Simulation summary

Crystal  System  Functional  Shortest distance from the molecule's Sn to the surface's H [Å]
Si(110), with one H on each top Si atom  SnCl4 adsorbed, 1.25 nm² cell  r2SCAN+rVV10  3.23